Task: estimate the HSE06 on r²SCAN geometries result for an O atom (bonded to 1 In, 1 Ga and 2 Zn at 1.87 to 2.18 Å) in amorphous InGaZnO4 (cooled at 3 K/ps) (defect-free, quenched sample 1) (remark: such values missed their lab check; a learned potential made the glass).
Answer: quadrupole coupling C_Q of ¹⁷O -2.53 MHz

Q: What does HSE06 on r²SCAN geometries give for an O atom (bonded to 1 Ga and 3 Zn; 2.58 Å from the defect) at an O vacancy holding one H (charge -1; as H on metal; the missing O was bonded to 4 Zn; nearest metals Zn at 1.6 Å, Zn at 1.8 Å, Zn at 1.9 Å, Zn at 2.1 Å and Zn at 2.9 Å) in Ga-Zn-O in the amorphous phase (Ga:Zn at. ratio 1:2) (remark: such values missed their lab check; a learned potential made the glass; it may ionize in a larger cell; metals trap two of the electrons, and in HSE06 such forms are almost never as stable as charge +1)?
A: The quadrupole coupling C_Q of ¹⁷O is -3.42 MHz.